When NH2 adsorbed on bare Cu(111) (coverage 1.14 per nm², intact) is calculated with r2SCAN+rVV10, the deformation energy of the surface is 0.13 eV, the deformation energy of the adsorbate is 0.02 eV, the interaction energy of the deformed adsorbate and surface is -2.68 eV, the nonlocal dispersion term of the adsorption energy is -0.15 eV, the zero-point energy change on adsorption is 0.18 eV and the highest harmonic wavenumber of the adsorbate is 3533 cm-1.
We ran r2SCAN+rVV10 on H2O on the bare palladium (111) surface (intact molecule, surface coverage 0.95 nm^-2) and found that its deformation energy of the surface is 0.01 eV, its deformation energy of the adsorbate is 0.00 eV, its interaction energy of the deformed adsorbate and surface is -0.53 eV, its nonlocal dispersion term of the adsorption energy is -0.14 eV, its zero-point energy change on adsorption is 0.06 eV and its highest harmonic wavenumber of the adsorbate is 3792 cm-1.
We ran r2SCAN+rVV10 on HCl adsorbed on hydroxylated monoclinic HfO2(-111), with 2.3 terminal OH and 2.3 bridging OH per nm² (coverage 0.76 per nm², intact) (remark: at best metastable, as a reacted form is lower in r2SCAN+rVV10) and found that its deformation energy of the surface is 0.12 eV, its deformation energy of the adsorbate is 0.02 eV, its interaction energy of the deformed adsorbate and surface is -0.75 eV, its nonlocal dispersion term of the adsorption energy is -0.17 eV, its zero-point energy change on adsorption is 0.06 eV and its highest harmonic wavenumber of the adsorbate is 2459 cm-1.
When AlMe2Cl adsorbed on hydroxylated MgO(111), with 13.1 bridging OH per nm² (intact molecule, surface coverage 1.09 nm^-2) is calculated with r2SCAN+rVV10, the deformation energy of the surface is 0.79 eV, the deformation energy of the adsorbate is 0.85 eV, the interaction energy of the deformed adsorbate and surface is -3.70 eV and the nonlocal dispersion term of the adsorption energy is -0.34 eV.
When WCl6 adsorbed on Si(100)-(2×1), with one Cl on each dimer atom (coverage 0.85 per nm², intact) is calculated with r2SCAN+rVV10, the deformation energy of the surface is 0.00 eV, the deformation energy of the adsorbate is 0.00 eV, the interaction energy of the deformed adsorbate and surface is -0.36 eV and the nonlocal dispersion term of the adsorption energy is -0.28 eV.
When AlCl3 on the bare aluminum (111) surface (intact molecule, surface coverage 0.91 nm^-2) is calculated with r2SCAN+rVV10, the deformation energy of the surface is 0.10 eV, the deformation energy of the adsorbate is 1.43 eV, the interaction energy of the deformed adsorbate and surface is -2.75 eV, the nonlocal dispersion term of the adsorption energy is -0.31 eV, the zero-point energy change on adsorption is 0.01 eV and the highest harmonic wavenumber of the adsorbate is 531 cm-1.
We ran r2SCAN+rVV10 on SiMe2(NMe2)2 adsorbed on hydroxylated monoclinic ZrO2(-111), with 4.5 bridging OH per nm² (coverage 0.75 per nm², intact) (remark: a bond of the surface opens) and found that its deformation energy of the surface is 0.64 eV, its deformation energy of the adsorbate is 0.73 eV, its interaction energy of the deformed adsorbate and surface is -2.74 eV and its nonlocal dispersion term of the adsorption energy is -0.79 eV.
When AlCl3/α-Al2O3(0001) (clean surface) (intact molecule, surface coverage 0.73 nm^-2) is calculated with r2SCAN+rVV10, the deformation energy of the surface is 2.50 eV, the deformation energy of the adsorbate is 3.90 eV, the interaction energy of the deformed adsorbate and surface is -12.10 eV, the nonlocal dispersion term of the adsorption energy is -0.43 eV, the zero-point energy change on adsorption is 0.05 eV and the highest harmonic wavenumber of the adsorbate is 590 cm-1.
When Hf(OEt)4 adsorbed on bare Mo(110) (coverage 0.65 per nm², intact) is calculated with r2SCAN+rVV10, the deformation energy of the surface is 0.39 eV, the deformation energy of the adsorbate is 2.90 eV, the interaction energy of the deformed adsorbate and surface is -6.95 eV and the nonlocal dispersion term of the adsorption energy is -1.17 eV.
When SiMe3(OH) adsorbed on bare W(110) (intact molecule, surface coverage 0.88 nm^-2) is calculated with r2SCAN+rVV10, the deformation energy of the surface is 0.11 eV, the deformation energy of the adsorbate is 0.12 eV, the interaction energy of the deformed adsorbate and surface is -1.47 eV and the nonlocal dispersion term of the adsorption energy is -0.45 eV.
When CpH adsorbed on bare Ru(0001) (coverage 0.99 per nm², intact) is calculated with r2SCAN+rVV10, the deformation energy of the surface is 0.25 eV, the deformation energy of the adsorbate is 1.25 eV, the interaction energy of the deformed adsorbate and surface is -4.19 eV and the nonlocal dispersion term of the adsorption energy is -0.62 eV.
We ran r2SCAN+rVV10 on atomic F adsorbed on the clean TaC(100) surface (surface coverage 0.78 /nm²) and found that its deformation energy of the surface is 0.65 eV, its interaction energy of the deformed adsorbate and surface is -6.11 eV, its nonlocal dispersion term of the adsorption energy is -0.05 eV, its zero-point energy change on adsorption is 0.05 eV and its highest harmonic wavenumber of the adsorbate is 570 cm-1.
We ran r2SCAN+rVV10 on acetylacetone (enol) adsorbed on a free sheet of graphene (intact molecule, surface coverage 0.77 nm^-2) and found that its deformation energy of the surface is 0.00 eV, its deformation energy of the adsorbate is 0.00 eV, its interaction energy of the deformed adsorbate and surface is -0.55 eV and its nonlocal dispersion term of the adsorption energy is -0.35 eV.
We ran r2SCAN+rVV10 on MgCp2 adsorbed on bare amorphous InGaZnO4 (coverage 0.86 per nm², intact) (remark: partly dissociated, with a bond stretched by over 18%; one small patch, and a learned potential made the glass; at best metastable, as a reacted form is lower in r2SCAN+rVV10) and found that its deformation energy of the surface is 1.82 eV, its deformation energy of the adsorbate is 3.21 eV, its interaction energy of the deformed adsorbate and surface is -7.75 eV and its nonlocal dispersion term of the adsorption energy is -0.73 eV.
When the Mo(CO)6/NiAl(110) adsorption system with a bare substrate (intact molecule, surface coverage 1.08 nm^-2) is calculated with r2SCAN+rVV10 (remark: at best metastable, as a reacted form is lower in r2SCAN+rVV10), the deformation energy of the surface is 0.52 eV, the deformation energy of the adsorbate is 2.55 eV, the interaction energy of the deformed adsorbate and surface is -4.07 eV and the nonlocal dispersion term of the adsorption energy is -0.76 eV.
When MeSH adsorbed on β-Si3N4(0001) with 6.0 NH2 and 6.0 NH per nm² (coverage 0.67 per nm², intact) is calculated with r2SCAN+rVV10, the deformation energy of the surface is 0.01 eV, the deformation energy of the adsorbate is 0.00 eV, the interaction energy of the deformed adsorbate and surface is -0.37 eV, the nonlocal dispersion term of the adsorption energy is -0.18 eV, the zero-point energy change on adsorption is 0.02 eV and the highest harmonic wavenumber of the adsorbate is 3154 cm-1.
We ran r2SCAN+rVV10 on RuCp2 adsorbed on Si0.5Ge0.5(100), with OH on each dimer's Si and H on its Ge, on alternate sides of the row (intact molecule, surface coverage 0.82 nm^-2) (remark: one random arrangement of the alloy) and found that its deformation energy of the surface is 0.10 eV, its deformation energy of the adsorbate is 0.01 eV, its interaction energy of the deformed adsorbate and surface is -0.95 eV and its nonlocal dispersion term of the adsorption energy is -0.46 eV.
We ran r2SCAN+rVV10 on CH4 on the bare cobalt (0001) surface (intact molecule, surface coverage 1.19 nm^-2) and found that its deformation energy of the surface is 0.00 eV, its deformation energy of the adsorbate is 0.00 eV, its interaction energy of the deformed adsorbate and surface is -0.16 eV, its nonlocal dispersion term of the adsorption energy is -0.12 eV, its zero-point energy change on adsorption is 0.01 eV and its highest harmonic wavenumber of the adsorbate is 3134 cm-1.
We ran r2SCAN+rVV10 on B2H6 adsorbate on a dried a-SiO2 slab with strained, exposed Si and 1.4 free OH groups/nm² (intact molecule, surface coverage 0.69 nm^-2) (remark: one small patch, and a learned potential made the glass; the surface is metastable, as it has a lower form) and found that its deformation energy of the surface is 0.01 eV, its deformation energy of the adsorbate is 0.00 eV, its interaction energy of the deformed adsorbate and surface is -0.39 eV and its nonlocal dispersion term of the adsorption energy is -0.20 eV.
When WOCl4 on a distorted clean cubic TaN(100) surface (intact molecule, surface coverage 0.65 nm^-2) is calculated with r2SCAN+rVV10 (remark: partly dissociated, with a bond stretched by over 18%; distant slab atoms move, so it may depend on the cell's size; the thin slab distorts; the surface is metastable, as it has a lower form), the deformation energy of the surface is 2.68 eV, the deformation energy of the adsorbate is 5.40 eV, the interaction energy of the deformed adsorbate and surface is -14.76 eV, the nonlocal dispersion term of the adsorption energy is -0.78 eV, the zero-point energy change on adsorption is 0.03 eV and the highest harmonic wavenumber of the adsorbate is 713 cm-1.
We ran r2SCAN+rVV10 on MoF6 on the bare platinum (111) surface (intact molecule, surface coverage 0.94 nm^-2) and found that its deformation energy of the surface is 0.01 eV, its deformation energy of the adsorbate is 0.08 eV, its interaction energy of the deformed adsorbate and surface is -0.73 eV and its nonlocal dispersion term of the adsorption energy is -0.36 eV.
We ran r2SCAN+rVV10 on MeNH2 adsorbed on bare NiSi(010), in the setting Pnma, whose b is the shortest axis (intact molecule, surface coverage 0.89 nm^-2) (remark: the thin slab distorts; the surface is metastable, as it has a lower form) and found that its deformation energy of the surface is 0.05 eV, its deformation energy of the adsorbate is 0.04 eV, its interaction energy of the deformed adsorbate and surface is -1.73 eV and its nonlocal dispersion term of the adsorption energy is -0.24 eV.
We ran r2SCAN+rVV10 on aniline adsorbed on bare C54-TiSi2(001) (coverage 0.64 per nm², intact) (remark: the thin slab distorts; the surface is metastable, as it has a lower form; a bond of the surface opens) and found that its deformation energy of the surface is 0.19 eV, its deformation energy of the adsorbate is 0.05 eV, its interaction energy of the deformed adsorbate and surface is -1.99 eV and its nonlocal dispersion term of the adsorption energy is -0.48 eV.
When trimethyl(pyrrolidino)silane adsorbed on bare TiN(100) (intact molecule, surface coverage 0.86 nm^-2) is calculated with r2SCAN+rVV10, the deformation energy of the surface is 0.09 eV, the deformation energy of the adsorbate is 0.30 eV, the interaction energy of the deformed adsorbate and surface is -1.59 eV and the nonlocal dispersion term of the adsorption energy is -0.76 eV.